Task: estimate the v2-sregTM result for trigonal Sn3TeS2Se3 [P3m1].
Answer: density of states within about 0.2 eV of the Fermi energy 0.151 states/eV per atom

Q: What does optB88-vdW give for hexagonal TiNiCuAl [P-6m2]?
A: The enthalpy of formation is -0.42 eV per atom.

Task: estimate the r2SCAN meta-GGA result for tetragonal NbVAu2 [P4/mmm] (-1.5% biaxial strain in the (110) plane).
Answer: density of states within about 0.2 eV of the Fermi energy 1.015 states/eV per atom, mean Fermi speed 3.357 10⁵ m/s, energy relative to the unstrained structure 4.761 meV/atom and average in-plane stress (tensile positive) -3.902 GPa

Task: estimate the PET-MAD-S 1.6 (machine-learned potential) result for tetragonal NbSiSb [P4/nmm].
Answer: enthalpy of formation -0.45 eV per atom

Task: estimate the GGA-PBEsol result for orthorhombic ordered Si0.5Ge0.5 [Fmmm] (at 1 GPa).
Answer: lowest optical-branch frequency at the BZ center (negative for an imaginary mode) 99.61 cm⁻¹

Task: estimate the PET-OMAD-S (machine-learned potential) result for Sn2PbSi5 [Cmm2].
Answer: G_Hill 27.05 GPa, Young's modulus (Voigt–Reuss–Hill average) 70.71 GPa, polycrystalline Poisson's ratio ν (Hill average) 0.307, vL (polycrystal) 4.506 km/s, polycrystalline shear wave velocity 2.379 km/s and elastic Debye temperature θD 269.3 K

Task: estimate the MACE-MPA-0 (machine-learned potential) result for orthorhombic Mo2AlNi [Cmmm].
Answer: average volume per atom 14.2 Å³ per atom

Task: estimate the PBEsol+DMFT result for orthorhombic Ir2NiAgAl4 [Cmmm].
Answer: largest local d moment surviving at long times in the paramagnet 0.014 μ_B, max. d-shell μ_inst 0.918 μ_B and quasiparticle mass enhancement 1.035

Task: estimate the r2SCANh result for half-Heusler HfPdSn [F-43m] (at 1.5 GPa).
Answer: calculated direct band gap 2.006 eV

Q: What does HSE06 hybrid DFT give for cubic MgScAg2 [Fm-3m] (on the lattice of MgScCu2)?
A: The density of states within about 0.2 eV of the Fermi energy is 0.454 states/eV per atom and the mean Fermi speed is 7.133 10⁵ m/s.

Task: estimate the r2SCAN+D3(BJ)-ATM result for trigonal ScCu2InO4 [P-3m1].
Answer: calculated direct band gap 1.598 eV

Task: estimate the GGA-PBEsol result for trigonal CsKCd2P2 [P-3m1].
Answer: lowest optical-branch frequency at the BZ center (negative for an imaginary mode) 44.24 cm⁻¹, κl,avg (300 K) 1.555 W m-1 K-1, κph(300 K) perpendicular to the c axis 2.023 W m-1 K-1, c-axis component of the lattice thermal conductivity tensor at 300 K 0.620 W m-1 K-1 and isotropic average of the lattice thermal conductivity tensor at 300 K in the absence of isotopic disorder 1.572 W m-1 K-1

Q: What does MACE-MPA-0 (machine-learned potential) give for Ag2BiGaSe4 [I-4]?
A: The average volume per atom is 29.3 Å³ per atom.

Q: What does HSE06 hybrid DFT give for trigonal AlBNP [P3m1] (-1.5% biaxial strain in the (0001) plane)?
A: The calculated E_gap is 1.89 eV.

Task: estimate the rev-vdW-DF2 result for In3BN4 [P-43m].
Answer: polycrystalline Poisson's ratio ν (Hill average) 0.296, vL (polycrystal) 6.251 km/s, polycrystalline shear wave velocity 3.367 km/s and elastic Debye temperature θD 477.5 K

Task: estimate the GGA-PBEsol result for monoclinic La2Ir2Ni [C2/m].
Answer: average volume per atom 20.4 Å³ per atom

Task: estimate the DFT-LDA result for tetragonal InRh2NiC [P4/mmm] (on the lattice of MgRh2NiC).
Answer: calculated E_gap 0.00 eV

Task: estimate the GGA-PBEsol result for rhombohedral Ti2CoIr3 [R-3m] (remark: without LO-TO splitting).
Answer: maximum zone-center phonon frequency (no LO-TO splitting) 344 cm⁻¹

Q: What does HISS give for monoclinic Sr2Ca2Mg2Sb3As [Cm]?
A: The CBM effective mass is 0.29 m_0.

Task: estimate the MVS result for Gd3Pd2Rh4In3 [Imm2].
Answer: net magnetic moment μ 1.82 μB/atom

Task: estimate the GGA-PBEsol result for trigonal W4Mo2C3Si3 [P3m1].
Answer: calculated E_gap 0.00 eV

Task: estimate the SG4 result for monoclinic Sr2Pt2Si3Ge3 [C2].
Answer: average volume per atom 19.1 Å³ per atom

Q: What does rVV10 give for monoclinic SnPt2S2Te4 [C2/m]?
A: The density of states within about 0.4 eV of the Fermi energy is 0.329 states/eV per atom, the G_Hill is 25.30 GPa, the Young's modulus (Voigt–Reuss–Hill average) is 64.27 GPa, the highest phonon frequency at q = 0 for the cell used in the calculation is 249.5 cm⁻¹ and the polycrystalline Poisson's ratio ν (Hill average) is 0.270.

Task: estimate the GGA-PBEsol result for Sc2Pd2HgAu [Amm2] (remark: without LO-TO splitting).
Answer: maximum zone-center phonon frequency (no LO-TO splitting) 246 cm⁻¹